compound  space group  method  remark  net magnetization [μB per atom]
Li4Sm3Ge4  Immm  PBE  4f moments left out  0.00
molybdic anhydride (MoO3)  Pm-3m  r2SCAN+U  -  0.00
disilver selenide (Ag2Se)  P21/c  r2SCAN  -  0.00
anhydrite-type sodium perchlorate  -  r2SCAN  -  0.00
strontium chloride fluoride (SrClF)  R-3m  HSE06+D3  -  0.00
Rh2Se3  Pbcn  r2SCAN+rVV10  -  0.00
Ba4Fe3TiO12  Cm  r2SCANh  -  0.00
MgNi5O6  C2/m  r2SCAN+U  the magnetic order is undecided  0.17